## TaCuAl$_{10}$ (#2), neutral C interstitial, 36-atom supercell, referenced to the pure elements
r2SCAN results
remark: doubtful: it includes the strain energy of another functional's geometry
E$_{f}$: 0.96 eV

## Pt$_{2}$AuAg (#12), (010) face, film thickness 4.2 Å
LDA results
mean density of states in a window of roughly ±0.2 eV centred on E$_{F}$: 1.216 states/eV per atom